DFT results

With DD-RSH-CAM, we obtain for S on the F site (S_F) in calcium fluoride (CaF2) in Fm-3m a nearest-neighbour distance d_NN of S (neighbour: F), charge +5 of 1.55 angstrom, a S displacement from the ideal lattice site, charge state +5 of 1.88 angstrom, a nearest-neighbour distance d_NN of S (neighbour: F), charge +3 of 1.65 angstrom, a S displacement from the ideal lattice site, charge state +3 of 1.82 angstrom, a nearest-neighbour distance d_NN of S (neighbour: F), charge +1 of 1.72 angstrom and a S displacement from the ideal lattice site, charge state +1 of 0.07 angstrom.